First-principles data

Compound, System, Method, Remark, Formation energy of the final state from the neutral site and gas-phase HF [eV]
regular Ge-O bond near the interface of GeO2 on Ge(001), "1.4 Å into the amorphous GeO2 from interface 1, total charge 0, reaction: Ge-O + HF → Ge-F + H-O", DFT (r2SCAN), one path at one site in one model; may include a change elsewhere in the stack; the bonds that change differ from those named; not checked against measurements, -0.36
regular network Ga-O bond near the interface of a-In3GaZn2O8 with an a-Al2O3 overlayer, "0.4 Å into the amorphous Al2O3 from interface 1, total charge 0, reaction: Ga-O + HF → Ga-F + H-O", RPBE, one path at one site in one model; the end is hardly a minimum; not checked against measurements, 1.14
a regular Zn-O bond near the interface of amorphous Al2O3 on amorphous InGaZn4O7, "0.2 Å into the amorphous Al2O3 from interface 1, total charge 0, reaction: among the atoms of Zn-O + HF, a step that breaks Zn-O, O-H, O-Al, Al-O, Al-O, Al-O, Al-O and F-H and forms Ga-O, O-Al, O-Al, O-Al, Al-O, Al-F, Al-O, Al-O, Al-O, Al-F, Al-O and O-H", DFT (r2SCAN), one path at one site in one model; an end point may not be fully relaxed; the products have a lower arrangement; not checked against measurements, -0.29
regular network Hf-O bond near the interface of a-InGa3Zn2O8 with an a-HfO2 overlayer, "1.6 Å into the amorphous HfO2 from interface 2, total charge 0, reaction: Hf-O + HF → Hf-F + H-O", r2SCAN+rVV10, one path at one site in one model; not checked against measurements, -0.74